Simulation summary

## NbOI2 [C2], sheet, 3 layers
PBE+D3(BJ) results
energy of cleavage: 0.30 J m-2

## rhombohedral BiSbSeTe2 [R3m], isolated sheet, 2 layers
r2SCAN+D3(BJ) results
energy of cleavage: 0.32 J m-2

## orthorhombic MoReS4 [Pmma], isolated sheet, 2 layers
PBE+D3(BJ) results
energy of cleavage: 0.60 J m-2

## SnBiSbTe4 [P21/m], sheet, 2 layers
rev-vdW-DF2 results
remark: doubtful
energy of cleavage: 0.32 J m-2

## α-PtO2 [P-3m1], sheet, 4 layers
r2SCAN+D3(BJ) results
energy of cleavage: 0.50 J m-2

## In2Te5 [Cmc21], sheet, 2 layers
PBE+D3(BJ) results
energy of cleavage: 0.40 J m-2

## monoclinic BiSbTe3 [P21/m], isolated sheet, 2 layers
PBE+D3(BJ) results
remark: doubtful
energy of cleavage: 0.37 J m-2

## monoclinic SSeZr [C2/m], isolated sheet, 1 layer
r2SCAN+D3(BJ) results
energy of cleavage: 0.33 J m-2

## ZrTiTe4 [P2/m], sheet, 1 layer
PBE+D3(BJ) results
energy of cleavage: 0.61 J m-2

## In2TeSe [R3m], sheet, 2 layers
PBE+D3(BJ) results
energy of cleavage: 0.33 J m-2

## monoclinic SSeSn [Cm], isolated sheet, 1 layer
SevenNet-l3i5+D3(BJ) (machine-learned potential) results
energy of cleavage: 0.33 J m-2

## rhombohedral carbon (C) [R-3m], isolated sheet, 1 layer
optB86b-vdW results
energy of cleavage: 0.39 J m-2